Computed values

We ran DFT (r2SCAN) on Ni1 Y1 Zn1 [Pmma, orthorhombic] and found that its volume is 17.9 Å³ per atom.

When Au3 Pd2 Sn2 [C2/m, monoclinic] is calculated with DFT (r2SCAN), the colour CIELAB (L*) is 83, the colour CIELAB (a*) is -3, the colour CIELAB (b*) is 9 and the colour CIELAB (C*) is 10.

When Pd15 Sn1 Y4 [P4/mmm, tetragonal] is calculated with DFT (r2SCAN), the states at Fermi level with spin-orbit coupling is 0.27 per eV per atom.

When F3 Fr1 Na2 [I4/mmm, tetragonal] is calculated with r2SCAN shifted to the HSE06 gap with spin–orbit coupling, the refractive index at 589 nm (across c) is 1.48 and the refractive index at 589 nm (along c) is 1.50.

We ran DFT (r2SCAN) on CaYCu2Ge2 [P-3m1] and found that its daylight through a 10 nm film is 39 %, its width of hyperbolic range is 0.05 eV and its mean interband ε2 from 800 to 2500 nm is 31.

We ran r2SCAN+rVV10 on Br3 Cs1 Li2 [Immm, orthorhombic] and found that its volume is 28.3 Å³ per atom.

We ran DFT (r2SCAN) on Mg1 Ru1 Si1 [Fmmm, orthorhombic] and found that its reflectance (450 nm) is 40 %, its reflectance (550 nm) is 34 %, its reflectance (633 nm) is 35 % and its reflectance (650 nm) is 35 %.

We ran DFT (r2SCAN) on Ca2 Ga4 Mg3 [Cmce, orthorhombic] and found that its reflectance (450 nm) is 65 %, its reflectance (550 nm) is 66 %, its reflectance (633 nm) is 68 % and its reflectance (650 nm) is 69 %.

When Cs2Mo4O13 (cesium tetramolybdate) [P-1, triclinic] is calculated with r2SCAN shifted to the HSE06 gap, the onset of direct absorption at 1 per μm is 4.63 eV, the theoretical onset above band gap is 0.02 eV, the onset of direct absorption at 10 per μm is 4.98 eV, the direct absorption at 589 nm is 0.00 per μm and the efficiency of an ideal solar cell 0.5 μm thick by direct absorption is 0.0 %.

We ran r2SCAN+U on Ca2 Mn1 O5 Zn1 [Cmc21, orthorhombic] and found that its Curie Weiss temperature is 98 K.

We ran r2SCAN+rVV10 on Rb2PtBr2Cl4 [I4/mmm] and found that its electron mass (in the ab plane) is 0.75 m_e and its electron mass (along c) is 0.45 m_e.

We ran DFT (r2SCAN) on Ca1 Ni2 Ti1 [P4/mmm, tetragonal] and found that its electrons per atom (filled shells, Ti 3d) is 3.0, its band centre from the Fermi level (filled shells, Ti 3d) is -2.22 eV, its electrons per atom (filled shells, Ni 3d) is 8.9 and its band centre from the Fermi level (filled shells, Ni 3d) is -1.97 eV.

We ran DFT (r2SCAN) on B4 Mo5 V1 [P4/m, tetragonal] and found that its volume is 11.1 Å³ per atom.

We ran r2SCAN+rVV10 on C16H19NO4 [P21] and found that its electron density of states mass is 14 m_e, its effective density of conduction states at 300 K is 1.4e+21 per cm³, its distance to the next conduction band is 0.00 eV, its hole mass is 39 m_e, its hole density of states mass is 14 m_e and its effective density of valence states at 300 K is 1.4e+21 per cm³.

We ran r2SCAN+rVV10 on K2 Pt1 Rh2 Se6 [C2/m, monoclinic] and found that its nearest neighbours (Rh–Se) is 2.50 Å, its nearest neighbours (Pt–Se) is 2.51 Å and its nearest neighbours (K–Se) is 3.24 Å.

We ran DFT (r2SCAN) on AgZn6Ga [R-3] and found that its mean Bader basin volume (Ag) is 18.6 Å³, its mean Bader basin volume (Zn) is 14.2 Å³ and its mean Bader basin volume (Ga) is 17.2 Å³.

When Cs2 Se3 Si1 [C2/m, monoclinic] is calculated with r2SCAN+rVV10, the theoretical band gap is 2.59 eV.

We ran DFT (r2SCAN) on Ga1 Mg6 Sn2 [Immm, orthorhombic] and found that its plasma frequency is 3.67 eV, its rms Fermi velocity is 6.79 ×10⁵ m/s, its resistivity times mean free path is 26.3 ×10⁻¹⁶ Ω m², its lowest plasma frequency is 3.60 eV, its highest plasma frequency is 3.76 eV and its resistivity times mean free path along best axis is 25.1 ×10⁻¹⁶ Ω m².

When Cu1 O6 Sn1 Te1 [C2/c, monoclinic] is calculated with r2SCAN+U, the net magnetic moment is 0.00 μB per atom.

When O9 P2 V2 Zn1 [Pnma, orthorhombic] is calculated with r2SCAN+U, the electron density of states mass is 8.4 m_e, the effective density of conduction states at 300 K is 6.1e+20 per cm³, the distance to the next conduction band of its spin is 0.00 eV, the distance to the conduction bottom of the other spin is 1.28 eV, the hole mass is 4.4 m_e and the hole density of states mass is 2.5 m_e.

We ran DFT (r2SCAN) on Cu3 Ni3 Zn1 [P63/m, hexagonal] and found that its electrons per atom (filled shells, Ni 3d) is 8.9, its band centre from the Fermi level (filled shells, Ni 3d) is -1.74 eV, its electrons per atom (filled shells, Cu 3d) is 9.8, its band centre from the Fermi level (filled shells, Cu 3d) is -3.13 eV, its electrons per atom (filled shells, Zn 3d) is 10 and its band centre from the Fermi level (filled shells, Zn 3d) is -7.60 eV.

We ran r2SCAN+U+rVV10 on falottaite (MnC2O4·3H2O) and found that its electrons per atom (filled shells, Mn 3d) is 5.2, its band centre from the valence band top (filled shells, Mn 3d) is -1.81 eV, its electrons per atom (filled shells, H 1s) is 0.4, its band centre from the valence band top (filled shells, H 1s) is -8.06 eV, its electrons per atom (filled shells, C 2p) is 1.9 and its band centre from the valence band top (filled shells, C 2p) is -7.35 eV.

We ran DFT (r2SCAN) on Co2 Pd1 Y5 [I4/mcm, tetragonal] and found that its formation energy is -0.26 eV per atom.

We ran DFT (r2SCAN) on Al1 Ga1 Sc1 [Immm, orthorhombic] and found that its volume is 17.8 Å³ per atom.